{"compound": "V2SnPt2S10", "space_group": "Cm", "method": "rVV10", "E_f [eV atom⁻¹]": -0.65}
{"compound": "GdMnRuSi2", "space_group": "I-4m2", "method": "PET-OMat-S (machine-learned potential)", "atomic volume [Å³/atom]": 16.5}
{"compound": "Mn2 Ni3 Zn1", "space_group": "P3̄m1", "method": "PBEsol", "E_f [eV atom⁻¹]": -0.08}
{"compound": "cubic TiS₂", "space_group": "Fd3̄m", "system": "biaxial ε_∥ = -2%, (110) plane", "method": "LDA", "strain energy E_s [meV atom⁻¹]": 6.018, "mean biaxial stress (tension positive) [GPa]": -2.720}
{"compound": "Ga1 La1 Se2", "space_group": "Cm", "method": "HSE06", "remark": "doubtful: it includes the strain energy of another functional's geometry", "E_f [eV atom⁻¹]": -1.57}
{"compound": "Ba1 Mn1 Na2 O8 P2", "space_group": "P3̄m1", "method": "PBEsol", "m_e* [m_e]": 1.08}
{"compound": "TiSiO4", "space_group": "I41/a", "method": "HSE06", "calculated lowest direct bandgap [eV]": 4.215}
{"compound": "Ba2 O3 V1", "space_group": "C2/m", "system": "fixed Sr₂VO₃ cell", "method": "AM05", "net magnetic moment μ [Bohr magnetons per atom]": 0.00}
{"compound": "Al8Sb7As", "space_group": "Fmm2", "method": "HSE06", "calculated band gap E_g [eV]": 1.71}
{"compound": "Pd2 Pt5 Zn1", "space_group": "I4/mmm", "system": "biaxial ε_∥ = -1.2%, (100) plane", "method": "SOGGA11", "calculated band gap E_g [eV]": 0.00}
{"compound": "Ge1 Ni2 Si1", "space_group": "Pmc2₁", "system": "-0.8% axial strain in the [100] direction", "method": "r²SCAN", "lattice parameter a [Å]": 3.351, "cell parameter along the b axis [Å]": 5.725, "cell length c [Å]": 5.244, "D_calc [g cm⁻³]": 7.200, "⟨d_NN⟩ [Å]": 2.292, "shortest Ni nearest-neighbour distance [Å]": 2.268}
{"compound": "B4 Mn2 Ti1", "space_group": "Immm", "method": "MS-PBEl", "near-Fermi-level density of states (DOS, window half-width ≈ 0.2 eV) [states/eV per atom]": 0.286, "DOS spin polarization near E_F [%]": 1.99, "highest spin moment of any atom [Bohr magnetons]": 2.320}
{"compound": "Ca1 Se4 Sr3", "space_group": "Pm3̄m", "system": "[110], [001] shear strain component = +1.12%", "method": "r²SCAN", "strain energy E_s [meV atom⁻¹]": 0.262, "shear stress [GPa]": 0.269}
{"compound": "Fe4 Nb1 Rh1", "space_group": "F4̄3m", "system": "↑↑↓↓ spin order", "method": "SCAN+rVV10", "near-Fermi-level density of states (DOS, window half-width ≈ 0.2 eV) [states/eV per atom]": 1.286, "highest spin moment of any atom [Bohr magnetons]": 2.254}
{"compound": "Ga4 La3", "space_group": "Immm", "method": "r²SCAN", "atomic volume [Å³/atom]": 26.3}
{"compound": "Co2 Ga2 Se5", "space_group": "P3̄m1", "method": "r2SCAN+rVV10", "DOS spin polarization near E_F [%]": 97.87, "highest spin moment of any atom [Bohr magnetons]": 1.178}